Simulation summary

Within SCC-DFTB+LJ (tight binding), N substituting for C in a sheet of C (1 in 32) (remark: doubtful) is found to have a total spin moment per cell of 0.350 μ_B and a largest local spin magnetic moment μ_spin of 0.037 μ_B.
In2TeSe (P63mc) was studied in MACE-MPA-0+D3(BJ) (machine-learned potential) (remark: without LO-TO splitting), where its ω_max(Γ) equals 205 cm⁻¹.
Within GFN1-xTB (tight binding), an ultrathin sheet of HfZrPt2Se8 is found to have a calculated bandgap energy of 0.51 eV.
Within PET-OMat-S+D3(BJ) (machine-learned potential), YScN2 (C2/m) is found to have a heat of formation of -1.97 eV per atom.
B1 AlN was studied in PBEsol, where its K0 equals 264 GPa. As measured, AlN (Fm-3m) has a bulk modulus of 221 GPa (rock-salt, high-pressure phase, zero-pressure value, energy-dispersive XRD).
The neutral B vacancy (V_B) (site 3 of 4) in B12AsP (R3m) (56-atom cell) was studied in r2SCAN, where its average outward displacement of the defect's nearest neighbors equals 0.038 angstrom and its maximum displacement of a host atom from its unrelaxed position equals 0.300 angstrom.
Within PBE, the (010) surface of HfSnO4 (Cmmm) (13.8 Å film) is found to have a ⟨dNN⟩ of 2.034 angstrom, a film thickness (nucleus to nucleus) of 13.28 angstrom and a separation of the closest pair of atoms of 1.969 angstrom.
Mg3Zn2O5 (C2/m) was studied in PBE+U (remark: doubtful), where its hole conductivity effective mass (directional harmonic mean) equals 1.253 m0.
The (11-20) surface of Cd2SSe (P3m1) (6.4 Å film) was studied in HSE06@PBE, where its ionisation energy equals 6.55 eV.
Within r2SCAN, a substitutional Ga impurity at the Sn site (Ga_Sn) in Hf2CSn MAX phase (1 in 8) is found to have an energy of substitution of -0.23 eV.
YScAl2O6 (R3) was studied in PBEsol (remark: doubtful: it includes the strain energy of another functional's geometry), where its heat of formation equals -3.23 eV per atom.
Within PBE, the (001) surface of α-TeO2 (P41212) (9.3 Å film) is found to have a calculated bandgap energy of 2.34 eV. As measured, bulk TeO2 (α, P41212) has an optical gap of 3.75 eV.
BaPbHfZrO6 (Pmmm) was studied in MACE-MPA-0+D3(BJ) (machine-learned potential), where its maximum zone-centre vibrational frequency of the computational cell equals 767.1 cm⁻¹.
Co2Cu2Al (110) (Imm2) (4.1 Å film) was studied in r2SCAN, where its workfunction equals 4.67 eV.
Within BLYP, BaTiSO2 (P4/mmm) (remark: doubtful: the cell and its end members may not have kept one structure) is found to have a ΔE_mix vs. Pm-3m BaTiO3 and Pm-3m BaTiS3 of 233.7 meV atom⁻¹.
CoNiCuSn (010) (P21/m) (4.3 Å film) was studied in PBE, where its magnetization M equals 0.45 μB/atom.
Within r2SCAN+rVV10, the neutral N vacancy (V_N) (site 9 of 16) in Si2GeN4 (P1) (28-atom cell) is found to have a calculated E_LUMO − E_HOMO of 0.000 eV.
A substitutional C impurity at the N site (C_N) (1-fold site) in GaAlNAs (P3m1) (25% C) was studied in LDA, where its mean density of states in a window of roughly ±0.4 eV centred on EF equals 0.157 states/eV per atom.
Within PBE, the (10-10) surface of Mg3Cd (P63/mmc) (10.9 Å film) is found to have a surface energy σ of 0.61 J/m^2.
Hf2ZrC3 (P-3m1) was studied in r2SCAN, where its mean density of states in a window of roughly ±0.4 eV centred on EF equals 0.125 states/eV per atom.
Hf5TiN6 (P4/mmm) was studied in PBE (remark: doubtful: it includes the strain energy of another functional's geometry), where its heat of formation equals -1.66 eV per atom.
Within r2SCAN, AlNbO4 (010) (Cmmm) (13.2 Å film) (remark: doubtful: it includes the strain energy of another functional's geometry) is found to have a surface energy σ of 0.54 J/m^2.
Within PBE0@PBE, the neutral Hf vacancy (V_Hf) in HfO2 (P42/nmc) (24-atom cell) is found to have a calculated widest gap in the density of states around EF of 3.615 eV, a calculated E_LUMO − E_HOMO of 2.082 eV, a total spin moment per cell of 4 μ_B and a largest local spin magnetic moment μ_spin of 0.403 μ_B. Measurements on undoped HfO2 (phase not stated) find a band gap of 6.07 eV.
An ultrathin sheet of Sn2ZrPtTe2S2Se4 was studied in HSE06@PBE (remark: doubtful), where its EA equals 4.86 eV.
Ti2GaAl (110) (Pmmm) (4.6 Å film) was studied in PBEsol, where its workfunction equals 4.40 eV.
Within r2SCAN, the neutral O vacancy (V_O) (4-fold site) in SnSiO4 (Cmmm) (24-atom cell) is found to have a calculated widest gap in the density of states around EF of 2.811 eV and a calculated E_LUMO − E_HOMO of 2.811 eV.
Within HSE06@PBE, the (100) face of low cristobalite (SiO2) (5.0 Å film) is found to have a calculated bandgap energy of 7.66 eV. Experimentally, bulk SiO2 (quartz, P3121) has a band gap of 9.0 eV (approximate).
CoCuGe2 (100) (Pmn21) (8.7 Å film) was studied in vdW-DF2, where its calculated bandgap energy equals 0.00 eV.
Within PBEsol, WCr2Si6 (001) (C222) (6.4 Å film) (remark: doubtful) is found to have a workfunction of 4.45 eV.
ZnSeO4 (001) (P2/c) (9.6 Å film) was studied in HSE06@PBE (remark: doubtful: the cells may differ in a second way, such as a distortion that only some of them made, so their differences needn't come from the stated change), where its calculated bandgap energy equals 4.72 eV.
Within SevenNet-l3i5 (machine-learned potential), the (11-20) surface of ZnSiPAs (R3m) (7.8 Å film) is found to have a surface energy σ of 0.36 J/m^2.
Within LDA, HfTaSi4 (100) (Pmma) (7.2 Å film) (remark: doubtful) is found to have a mean density of states in a window of roughly ±0.2 eV centred on EF of 0.355 states/eV per atom.